DFT results

* TaMoS3Se (space group Pmc21): MS0 (remark: doubtful: it includes the strain energy of another functional's geometry) formation energy from the elements -0.87 eV/atom
* In3Ga2N5 (space group R3m): GGA-PBEsol formation energy from the elements -0.15 eV/atom
* NbRh8 (space group I4/mmm): GGA-PBEsol formation energy from the elements -0.22 eV/atom
* Au3Sn2Ge2 (space group C2/m): AM05 (remark: doubtful: it includes the strain energy of another functional's geometry) formation energy from the elements 0.05 eV/atom
* Be3HgMgZnTe6 (space group Cm): GGA-PBEsol formation energy from the elements -0.33 eV/atom
* Pt3Pd (space group P63/mmc): MACE-MPA-0 (machine-learned potential) formation energy from the elements 0.03 eV/atom
* ordered Ba0.25Ca0.75O (space group Pm-3m): GGA-PBEsol formation energy from the elements -2.76 eV/atom
* Sc6As3Sb2Bi (space group C2/m): PET-MAD-S 1.6 (machine-learned potential) formation energy from the elements -1.30 eV/atom